First-principles data

r2SCAN+rVV10//rev-vdW-DF2 run on reaction 3 MoO2I2(g) → Mo(s) + 2 MoOI3(g) + 2 O2(g) (remark: this method missed its lab check, putting depositions too far uphill) finished: electronic reaction energy = 9.52 eV, reaction free energy with each gas at 1 bar (200 °C) = 8.66 eV, reaction free energy with each gas at 1 bar (300 °C) = 8.48 eV, reaction free energy with each gas at 1 bar (400 °C) = 8.31 eV
r²SCAN run on non-crystalline InGaZnO4, O atom (of those within 4 Å) whose 1s level changes most at an O vacancy holding two H (charge 0) (remark: such values missed their lab check; a learned potential made the glass; some sites aren't minima in HSE06; some sites include a lasting rearrangement of the glass) finished: size of the quadrupole coupling C_Q of ¹⁷O (mean over 15 sites) = 3.97 MHz, size of the quadrupole coupling C_Q of ¹⁷O (lowest of 15 sites) = 1.64 MHz, size of the quadrupole coupling C_Q of ¹⁷O (highest of 15 sites) = 5.23 MHz, scatter (1σ) of the size of the quadrupole coupling C_Q of ¹⁷O (over 15 sites) = 1.10 MHz
HSE06 on r2SCAN geometries run on amorphous oxide with a metal composition of In:Ga:Zn = 3:1:2, O atom (bonded to 2 In and 1 Ga; 3.57 Å from the defect) at interstitial H (charge -1; as H on metal; nearest metals In at 1.7 Å, In at 3.1 Å, In at 3.3 Å, Ga at 3.6 Å and Zn at 3.7 Å) (remark: such values missed their lab check; a learned potential made the glass; usually not the lowest form at this charge) finished: quadrupole coupling C_Q of ¹⁷O = 6.42 MHz
r2SCAN on r2SCAN+rVV10 geometries run on bare Cu(111) slab, O atom (in Cl3MoO; bonded to Mo) of the adsorbed product of the step MoOCl4 → MoOCl3* + Cl*, at a coverage of 1.14/nm² (remark: may be in another magnetic state; the product may have lower forms) finished: Bader charge of O (ground state) = -0.75 e, Bader charge of O (with the core hole, counting its charge) = -0.59 e, adsorbate's gain of Bader electrons with the core hole (which overstates the charge transfer) = 0.96
r2SCAN+rVV10 run on anatase TiO2 with 1 Y for Ti and 1 F for O in 16 formula units, lowest arrangement found, stress-free (remark: this method missed its lab check; the rutile cell can't hold a distortion that may lower it; these methods wrongly put other TiO2 phases below rutile) finished: energy relative to the rutile phase = -3.2 meV per formula unit
ωB97M-V/SMD//B3LYP-D4 run on Si-H bond cleavage in Si(GeH3)(SiH3)2-H (SiGe cluster model) by aqueous HF2⁻, with 3 extra explicit water molecules and 1 M etchant, via an associative route other than the lowest route identified (remark: this method missed its lab check) finished: Gibbs energy barrier at 25 °C (largest rise from the reactants or any minimum reached first) = 105.8 kJ/mol
rev-vdW-DF2 on r2SCAN+rVV10 geometries run on glassy Zr2Al2O7, reaction Zr-O + H2O → Zr-OH + H-O of one molecule with one Zr-O bond, mean of representative bonds, n = 2 (remark: barely checked against measurements; a learned potential made the glass; probably about 0.2 eV too low, to judge by coupled cluster on molecules; the search is unsure in glasses with a metal; many such bonds gave no path; the molecule may have easier ways to react; at some sites the attacked bond doesn't fully break; a higher saddle may lie on the way; at some sites a higher saddle may lie on the way) finished: transition-state energy (relative to the free gas and the empty glass) = 2.16 eV
r2SCAN+rVV10//rev-vdW-DF2 run on Al(CH3)Cl2* dissociation into AlCl2* and CH3* on Co(0001) (remark: the same calculation in rev-vdW-DF2 missed its lab check; no saddle, as the path falls straight to the products; a reactant or product has no intact minimum) finished: energy of the proposed path's top relative to the gas-phase reactant = -1.56 eV
transition-state theory on rev-vdW-DF2//r2SCAN+rVV10 run on bare Ru(0001), (3-aminopropyl)triethoxysilane adsorbed, 1.01 nm² cell (remark: this method missed its lab check on desorption; crowded by its periodic images) finished: Arrhenius activation energy of molecular desorption (250 °C) = 2.12 eV, log10 of the rate constant of molecular desorption in s⁻¹ (150 °C) = -4.7, log10 of the rate constant of molecular desorption in s⁻¹ (250 °C) = 0.2, log10 of the rate constant of molecular desorption in s⁻¹ (350 °C) = 3.4, log10 of the rate constant of molecular desorption in s⁻¹ (450 °C) = 5.8
rev-vdW-DF2//r2SCAN+rVV10 run on Si(100)-2×1 slab with one OH on every dimer atom on one side of the row and one H on every dimer atom on the other, reaction O-H* + AlCl3 → O-AlCl2* + HCl (first ligand exchange), periodic cell with a 1.18 nm² cross section (remark: r2SCAN+rVV10 missed its lab check on barriers) finished: activation barrier (from the adsorbed state) = 0.91 eV, transition-state energy (relative to the separated reactants) = -1.00 eV, reverse barrier (from the adsorbed products) = 0.54 eV
PBE0-D3(BJ)//ωB97X-D3(BJ) run on gaseous FeF3, name: iron trifluoride (remark: not checked against measurements) finished: vertical ionization energy = 13.17 eV, adiabatic ionization energy = 12.53 eV, vertical electron affinity = 2.95 eV, adiabatic electron affinity = 3.25 eV, anion vertical detachment energy = 3.68 eV
ωB97X-D3(BJ) run on the reactant complex of the gas-phase abstraction RuF5 + SiCl3 → RuF4 + SiCl3F, quintet finished: entropy at 298 K and 1 bar relative to the separated reactants = -164.0 J/(mol K), Ru-Cl distance (additional bond between the two reactants) = 2.48 Å, Ru-Cl Mayer bond order (additional bond between the two reactants) = 0.55, total Hirshfeld charge on the first reactant's atoms = -0.22 e, net spin population on the first reactant's atoms = 3.05
r2SCAN+rVV10 run on a shorted capacitor of tetragonal (P4mm) PbTiO3 (001) between Pt(001) electrodes, 25 cation planes thick, ending in PbO, fcc Pt strained to fit the film, abrupt single-domain model, planes counted from the interface that the polarization points away from (remark: not checked against measurements) finished: out-of-plane polar cation-anion offset in cation plane 25 = 0.48 Å
G0W0 from r2SCAN + r2SCAN relaxation energies run on monoclinic zirconium(IV) oxide, gold-for-zirconium substitution (remark: spin-orbit coupling matters here, and is left out; less sure for a partly filled d or f shell; a charge may not be stable; the host's gap may be too narrow; not converged with the cell's size; not checked against measurements) finished: transition level above valence band (-1/-2) = 3.24 eV, transition level above valence band (-2/-3) = 3.20 eV
DD-r2SCAN run on diamond-cubic germanium (Fd-3m), manganese on a lattice site, net magnetization 3 μB (q = 0), 4 μB (q = -1) (remark: may be a broken-symmetry spin state; depends on the cell's size; such values missed their lab check) finished: relaxation energy (charge 0, from the geometry of charge -1) = 0.03 eV, Huang Rhys factor (charge 0, from the geometry of charge -1) = 4.1, effective phonon energy (charge 0, along the 0/-1 configuration coordinate) = 8 meV, relaxation energy (charge -1, from the geometry of charge 0) = 0.04 eV, Huang Rhys factor (charge -1, from the geometry of charge 0) = 4.3, effective phonon energy (charge -1, along the 0/-1 configuration coordinate) = 10 meV
PBEsol + Boltzmann transport run on C54 TiSi2(001) under a thin melt-quenched TiN layer, layer of 45 atoms per nm², mean of 2 samples, 157 Å² surface cell, with a the shortest axis and c the longest (remark: the same calculation in r2SCAN missed its lab check on pure metals; a learned potential made the layer; the bare face reconstructs in this cell; so thin a layer can crystallize, which makes the result depend on the cell) finished: diffuseness 1 - p of electron scattering (share of drift momentum lost, 0 if specular) = 0.742, added resistivity times thickness per surface of a thick film (averaged over current directions) = 12.24 μΩ cm nm, added resistivity times thickness per surface of a thick film (current along [100]) = 13.45 μΩ cm nm, added resistivity times thickness per surface of a thick film (current along [010]) = 11.02 μΩ cm nm
PBE0-D3(BJ)//ωB97X-D3(BJ) run on dissociative ionization of gaseous PdO2 into PdO + O⁺ + 2 e⁻ by electron impact (remark: not checked against measurements; a ground state's spin is unsure) finished: thermochemical threshold energy at 0 K = 16.45 eV
a collision-limit estimate on ωB97M(2)//PBE0-D3(BJ) run on gas-phase reaction PtCl3 → PtCl2 + Cl (remark: not checked against measurements; spin-orbit coupling is treated only roughly) finished: log10 of an upper bound on the high-pressure rate constant in s⁻¹ (200 °C) = -5.1, log10 of an upper bound on the high-pressure rate constant in s⁻¹ (300 °C) = -1.6, log10 of an upper bound on the high-pressure rate constant in s⁻¹ (400 °C) = 0.9
HSE06-D3(BJ)//r2SCAN+rVV10 run on amorphous Al2O3 surface with an OH density of 7.2 nm⁻², reaction [C2H5O]* + HfCl4 → Cl* + [C2H5O]HfCl3 at a full inhibitor layer of ethanol (bound by EtOH + OH* → C2H5O* + H2O; 5.4 per nm²), less one molecule per cell,, lateral cell area: 1.11 nm² (remark: not checked against measurements; one patch of a glass that a learned potential made; the slab has a lower form) finished: reaction energy (from the separated reactants to the separated products) = 0.12 eV
HISS run on α-quartz silicon(IV) oxide (P3_221), cadmium-for-silicon substitution, net magnetization 1 μB (q = -1), 0 μB (q = -2) (remark: such values missed their lab check) finished: relaxation energy (charge -1, from the geometry of charge -2) = 1.29 eV, Huang Rhys factor (charge -1, from the geometry of charge -2) = 58, effective phonon energy (charge -1, along the -1/-2 configuration coordinate) = 17 meV, relaxation energy (charge -2, from the geometry of charge -1) = 1.81 eV, Huang Rhys factor (charge -2, from the geometry of charge -1) = 68, effective phonon energy (charge -2, along the -1/-2 configuration coordinate) = 22 meV
r2SCAN+rVV10//rev-vdW-DF2 run on RhCl3(ads) on Rh(211) (remark: the same calculation in rev-vdW-DF2 missed its lab check on binding energies; some starts fell apart, so it may be short-lived; the slab's lower magnetic state isn't used) finished: harmonic free energy of adsorption at 10 Pa (200 °C) = -5.27 eV, harmonic free energy of adsorption at 10 Pa (300 °C) = -4.98 eV, harmonic free energy of adsorption at 10 Pa (400 °C) = -4.70 eV
RPBE ΔSCF on r2SCAN+rVV10 geometries run on gaseous bis(N,N'-diisopropylacetamidinato)magnesium (Mg(iPr-amd)2), N atom (bonded to 2 C and Mg; one of 4 alike), isolated molecule (remark: its lab check passed, but lacked some of these elements) finished: core-level N 1s binding energy (from the vacuum level, calibrated to one measured line) = 402.52 eV, core-level N 1s binding-energy shift (relative to N bonded to 3 H in gaseous NH3) = -3.00 eV
ωB97M-V//ωB97X-D3(BJ) run on gaseous SiMe3(OCH2CF3), name: trimethyl(2,2,2-trifluoroethoxy)silane finished: C 2p share of the orbital emptied by vertical ionization = 45 %, O 2p share of the orbital emptied by vertical ionization = 35 %, H 1s share of the orbital emptied by vertical ionization = 6 %, Si 3p share of the orbital emptied by vertical ionization = 5 %, root-mean-square radius of the orbital emptied by vertical ionization = 2.0 Å
RPBE on rescaled rev-vdW-DF2 geometries run on one substitutional aluminum atom on the titanium sublattice 4.6 Å beneath the Si/Ti-terminated (131) facet of TiSi2 in the C54 structure, cell edges a₀ < b₀ < c₀ (remark: the same calculation in rev-vdW-DF2 missed its lab check on pure metals) finished: substitution energy (Al taken from solid Al, Ti returned to solid Ti) = 2.58 eV